Simulation summary

Crystal & Space group & Theory & States at the Fermi level [per eV per atom] \\
\hline
Ga2 In1 Pt9 & P4/mmm & DFT-r2SCAN & 0.70 \\